{"compound": "Sr3SnSe", "space_group": "Pm-3m, cubic", "method": "GAM", "polycrystalline longitudinal elastic wave velocity v_l [km s⁻¹]": 3.561, "polycrystalline transverse sound velocity [km s⁻¹]": 2.137, "Θ_D (elastic) [K]": 203.2}
{"compound": "Zn4Cd6SeSTe8", "space_group": "P1", "system": "-0.5% biaxial strain in the (001) plane", "method": "MACE-MPA-0 (machine-learned potential)", "average volume per atom [Å³ per atom]": 32}
{"compound": "Mg6SSeTe4", "space_group": "P3m1, trigonal", "method": "DFT-PBEsol", "average volume per atom [Å³ per atom]": 30}
{"compound": "Fe3Ir", "space_group": "P4/mmm, tetragonal", "system": "+3.6% biaxial strain parallel to (001)", "method": "PBEsol+SOC", "density of states within about 0.2 eV of the Fermi energy [states/eV per atom]": 0.800, "largest local spin magnetic moment μ_spin [Bohr magnetons]": 2.731, "magnitude of the largest atomic orbital magnetic moment [Bohr magnetons]": 0.101}
{"compound": "Sr2TaNO3", "space_group": "Immm", "system": "at 2 GPa", "method": "BEEF-vdW", "calculated band gap [eV]": 0.8}
{"compound": "V4CoSe8", "space_group": "C2/m", "method": "hybrid DFT (HSE06)", "remark": "doubtful: it includes the strain energy of another functional's geometry", "ΔH_f [eV atom⁻¹]": -0.9}
{"compound": "CS2", "space_group": "Cmce, orthorhombic", "system": "pressure: 1.5 GPa", "method": "SCAN", "calculated band gap [eV]": 2.8}
{"compound": "InGaAl2Sb4", "space_group": "R3m, rhombohedral", "method": "SevenNet-l3i5 (machine-learned potential)", "G_H [GPa]": 15.64, "VRH-averaged elastic modulus E [GPa]": 41.25, "C11 [GPa]": 61.99, "C12 [GPa]": 27.95, "C13 [GPa]": 24.52, "C33 [GPa]": 62.88}